Calculated properties

| crystal | space group | system | functional | density of states within about 0.2 eV of the Fermi level [states/eV per atom] |
|---|---|---|---|---|
| (100) Sc2Ge surface | P4/nmm | 10.1 Å thick | LDA | 1.171 |